Computed values

Within r2SCAN, near-interfacial V_O defect containing 2 added H atoms, a-HfO₂ on a-In₃GaZn₂O₈ (0.0 Å into the amorphous HfO2 from interface 2) (remark: one site in one model; includes a wider rearrangement of the stack; a lower structure may be missing; the passivant doesn't stay bonded at the defect; a nearby site is lower; a lower state of another sort isn't counted; not checked against measurements) is found to have an Eb (positive = bound) vs. 2 isolated interstitial H atoms 5.6 Å into a-HfO₂, EF at the VBM of a-In₃GaZn₂O₈ of -0.71 eV, a dissociation energy into 2 separate interstitial H atoms 5.6 Å into amorphous HfO₂ (positive if bound), Fermi level at midgap in amorphous In₃GaZn₂O₈ of -0.71 eV and a binding energy of 2 H atoms relative to separate interstitials 5.6 Å into amorphous HfO₂ (positive if bound), Fermi level at the amorphous In₃GaZn₂O₈ conduction-band edge of -0.71 eV.